First-principles data

Task: estimate the GGA-PBE result for a Ga3AsSb2(1 0 0) slab in I-4m2, #119 (6.3 Å thick film) (remark: doubtful: it includes the strain energy of another functional's geometry).
Answer: E_surf 0.5 J/m^2